Computed values

- CoCu2Al2 in R3m, +1% biaxial strain in the (0001) plane: EAM (force field) energy relative to the unstrained cell 1.208 meV/atom, mean in-plane stress, positive in tension 1.415 GPa
- Sr<sub>3</sub>Ru<sub>2</sub>SnO<sub>9</sub> in Cmmm, (001) plane strained biaxially by +0.75%: GGA-PBE (remark: doubtful) energy relative to the unstrained cell 1.507 meV/atom
- CaSnPbCl<sub>6</sub> in P312, (0001) plane strained biaxially by -2.4%: PET-OMat-S (machine-learned potential) energy relative to the unstrained cell 3.768 meV/atom, mean in-plane stress, positive in tension -0.779 GPa
- ZnO in F-43m, +3% uniaxial strain along [111], other dimensions held: PET-OMat-S (machine-learned potential) energy relative to the unstrained cell 7.375 meV/atom, uniaxial stress, positive in tension 6.300 GPa
- GeSi11C2 in R3m, +1.2% biaxial strain in the (0001) plane: PET-OMat-S (machine-learned potential) energy relative to the unstrained cell 2.997 meV/atom, mean in-plane stress, positive in tension 2.226 GPa
- Cu<sub>3</sub>PTe<sub>4</sub> in I-42m, (100) plane strained biaxially by -1%: MACE-MPA-0 (machine-learned potential) energy relative to the unstrained cell 0.902 meV/atom, mean in-plane stress, positive in tension -0.556 GPa
- TaVSi<sub>4</sub> in P2, (100) plane strained biaxially by -1%: PET-OMAD-S (machine-learned potential) energy relative to the unstrained cell 3.649 meV/atom, mean in-plane stress, positive in tension -4.428 GPa
- TiSiO4 in Cmmm, -2% biaxial strain in the (001) plane: MACE-MPA-0+D3(BJ) (machine-learned potential) energy relative to the unstrained cell 10.74 meV/atom, mean in-plane stress, positive in tension -9.757 GPa
- TaNbMo2Co8 in P3m1, +2% uniaxial strain along [1-100]: r²SCAN (remark: doubtful) energy relative to the unstrained cell 3.281 meV/atom, uniaxial stress, positive in tension 4.021 GPa
- alpha-Zr, +3% (10-10) biaxial strain, out-of-plane dimension fixed: MACE-MPA-0 (machine-learned potential) energy relative to the unstrained cell 26.94 meV/atom, mean in-plane stress, positive in tension 5.776 GPa
- In6PAs3Sb2 in P3m1, -2.4% biaxial strain in the (0001) plane: SevenNet-0 (machine-learned potential) energy relative to the unstrained cell 6.818 meV/atom, mean in-plane stress, positive in tension -1.895 GPa
- Cd<sub>2</sub>Zn<sub>6</sub>SeS<sub>5</sub>Te<sub>2</sub> in Cmm2, (001) plane strained biaxially by -1%: GGA-PBE energy relative to the unstrained cell 1.193 meV/atom, mean in-plane stress, positive in tension -0.692 GPa
- ordered Mg<sub>0.75</sub>Zn<sub>0.25</sub>O in Pm-3m, (001) plane strained biaxially by -0.8%: rigid-ion Morse (force field) energy relative to the unstrained cell 1.274 meV/atom, mean in-plane stress, positive in tension -2.779 GPa
- CsVBr3 in P63/mmc, +1.5% biaxial strain in the (0001) plane: PET-OMat-S+D3(BJ) (machine-learned potential) energy relative to the unstrained cell 1.463 meV/atom, mean in-plane stress, positive in tension 0.471 GPa
- Zn<sub>3</sub>In<sub>2</sub>S<sub>6</sub> in P3m1, (0001) plane strained biaxially by +1.2%: r²SCAN+D4 energy relative to the unstrained cell 2.339 meV/atom, mean in-plane stress, positive in tension 1.436 GPa
- ordered KCl<sub>0.75</sub>Br<sub>0.25</sub> in R-3m, (0001) plane strained biaxially by +2%: PET-MAD-S 1.6 (machine-learned potential) energy relative to the unstrained cell 2.171 meV/atom, mean in-plane stress, positive in tension 0.526 GPa